First-principles data

InAlO$_3$ (R3c)
functional: GW (G₀W₀@PBE)
computed band gap E$_g$: 4.11 eV

AuCu3-type Tl$_3$La, substitutional Cd on the Tl site (CdTl), 1 of 24 replaced
functional: PBE
remark: doubtful
DOS within ~0.4 eV of E$_F$: 0.495 states/eV per atom

PdNi (R-3m), (11-20) surface, 8.0 Å film
functional: PBE
E$_{vac}$ − E$_F$: 4.66 eV

α-PbO2-type SnO$_2$ (100) surface, 7.2 Å thick
functional: PBE
mean nearest-neighbour distance: 2.032 angstrom
film thickness (nucleus to nucleus): 6.977 angstrom
shortest interatomic distance d$_{min}$: 1.984 angstrom

AlCu$_2$Co$_2$ (110) surface (Imm2), 6.2 Å thick
functional: PBEsol
computed band gap E$_g$: 0.00 eV

AlGa$_2$ScO$_6$ (R3)
functional: rev-vdW-DF2
computed maximum gap around the Fermi energy: 3.952 eV
computed highest occupied to lowest unoccupied eigenvalue gap: 3.952 eV

AlInAsSb (Pmm2), substitutional Cd on the Al site (CdAl), 1 of 8 replaced
functional: PBEsol
unit-cell parameter a: 4.308 angstrom
lattice parameter b: 4.346 angstrom
unit-cell parameter c: 6.141 angstrom
average distance from the dopant site to its 4 nearest neighbors: 2.696 angstrom
ΔV$_{atom}$/V$_{atom}$: 0.874 %

MoCrCN (P$\bar{6}$m2), substitutional B on the C site (BC), 1 of 8 replaced
functional: PBEsol
substitution energy E$_{sub}$: 0.26 eV

SnHfSe$_2$Te$_2$ (Pm)
functional: PBE+D3(BJ)
DOS within ~0.2 eV of E$_F$: 0.274 states/eV per atom

MoWNb (010) surface (Fmm2), 9.1 Å thick
functional: PET-OMat-S (machine-learned potential)
E$_{surf}$: 2.74 J m-2

ordered Ge$_{0.5}$Si$_{0.5}$S$_2$ (I$\bar{4}$), substitutional Cl on the S site (ClS), 1 of 20 replaced
functional: PBEsol
unit-cell parameter a: 5.569 angstrom
unit-cell parameter c: 8.940 angstrom
average distance from the dopant site to its 2 nearest neighbors: 2.469 angstrom
ΔV$_{atom}$/V$_{atom}$: 2.323 %

NiPtSi$_2$ (Pmn2$_1$), substitutional Fe on the Pt site (FePt), 12.5% Fe-doped
functional: PBE
DOS within ~0.4 eV of E$_F$: 0.309 states/eV per atom

Al$_3$Sb$_2$P (100) surface (I$\bar{4}$m2), 4.2 Å thick
functional: HSE06
computed minimum direct band gap: 1.911 eV

MoHfCN (11$\bar{2}$0) surface (P3m1), 6.0 Å thick
functional: PBE
DOS within ~0.2 eV of E$_F$: 0.598 states/eV per atom

Bi$_2$MnCa (100) surface (P4/nmm), 4.5 Å thick
functional: PBEsol
remark: not the ground state
E$_{surf}$: 0.56 J m-2

TiSSe (P63mc), sheet, 4 layers
functional: PBE+D3(BJ)
mean nearest-neighbour distance: 2.468 angstrom
thickness d from the bottommost to the topmost atom: 21.34 angstrom
average layer-to-layer distance: 6.072 angstrom

TaNb$_2$TiO$_8$ (Pm)
functional: r2SCAN
unit-cell parameter a: 4.828 angstrom
lattice parameter b: 2.956 angstrom
unit-cell parameter c: 9.689 angstrom
density ρ: 6.516 g/cm^3
mean nearest-neighbour distance: 1.968 angstrom
lattice parameter β (conventional cell): 90.81 °

MoW$_2$Si$_6$ (110) surface (I4/mmm), 4.5 Å thick
functional: PET-OMat-S (machine-learned potential)
E$_{surf}$: 2.05 J m-2

ordered Zr$_{0.5}$Hf$_{0.5}$O$_2$ (Pc)
functional: r2SCAN+rVV10
computed band gap E$_g$: 4.31 eV

Ca$_2$SrF$_6$ (I4/mmm), neutral Sr-site vacancy (VSr), 36-site supercell, all Δμ = 0 relative to the elemental phases
functional: SevenNet-0 (machine-learned potential)
ΔE$_f$: 12.88 eV

ordered Ga$_{0.5}$Al$_{0.5}$P (11$\bar{2}$0) surface (R3m), 3.9 Å thick
functional: r2SCAN
conduction band minimum below the vacuum level: 3.69 eV

YCu2Er (Fm-3m), (110) surface, 4.8 Å film
functional: PET-OMat-S (machine-learned potential)
E$_{surf}$: 0.86 J m-2

GaAl$_3$Te$_2$Se$_2$ (P3m1)
functional: PBE+D3(BJ)
heat of formation: -0.45 eV per atom

PbGeO$_4$ (010) surface (Cmmm), 10.3 Å thick
functional: PBE
E$_{vac}$ − E$_{VBM}$: 7.13 eV